Computed values

Within r2SCAN, NpIn3F7 (Cm) is found to have a Np atomic magnetic moment μ(Np) of 2.54 μ_B.
Within r2SCAN, WFe14Ge (Cmmm) is found to have a W atomic magnetic moment μ(W) of -0.54 μ_B and a Ge atomic magnetic moment μ(Ge) of -0.08 μ_B.
Within r2SCAN, half-Heusler NiMnAs is found to have a Mn atomic magnetic moment μ(Mn) of 3.74 μ_B, a Ni atomic magnetic moment μ(Ni) of 0.20 μ_B and an As atomic magnetic moment μ(As) of -0.07 μ_B.
Ni10NbY (Pmmm) was studied in r2SCAN, where its Y atomic magnetic moment μ(Y) equals -0.05 μ_B and its Nb atomic magnetic moment μ(Nb) equals -0.12 μ_B.
Sr2ZnSbO6 (I4/m) was studied in r2SCAN, where its Zn atomic magnetic moment μ(Zn) equals 0.09 μ_B.
Within r2SCAN+rVV10, PuAc3K4Te8 (R-3m) is found to have a Pu atomic magnetic moment μ(Pu) of 5.00 μ_B.
PuLa2Rb3S6 (C2/m) was studied in r2SCAN+rVV10, where its Pu atomic magnetic moment μ(Pu) equals 4.74 μ_B.
NpBa2K2O6 (C2/m) was studied in r2SCAN+U, where its Np atomic magnetic moment μ(Np) equals 1.07 μ_B.
Li14Tc2N9 (P-3) was studied in r2SCAN, where its Tc atomic magnetic moment μ(Tc) equals 0.21 μ_B.
CeTiF7 (P21) was studied in r2SCAN+U, where its Ce atomic magnetic moment μ(Ce) equals 0.93 μ_B.
Within r2SCAN+U, Li2InVF6 (P1) is found to have a V atomic magnetic moment μ(V) of 1.50 μ_B.
Within r2SCAN, Zn2UCeSb2O2 (P4mm) is found to have a Ce atomic magnetic moment μ(Ce) of 0.99 μ_B, a U atomic magnetic moment μ(U) of 2.22 μ_B and an O atomic magnetic moment μ(O) of -0.03 μ_B.